Calculated properties

compound & symmetry & system & method & shear modulus (VRH average) [GPa] & polycrystalline Young's modulus (Hill) [GPa] & c11 [GPa] & c12 [GPa] & c13 [GPa] & c33 [GPa] \\
\hline
Al2Ga2SbAs3 & P3m1 & superlattice with a 2 + 2 repeat & DFT-PBEsol & 35.01 & 89.05 & 115.5 & 46.69 & 31.29 & 136.0 \\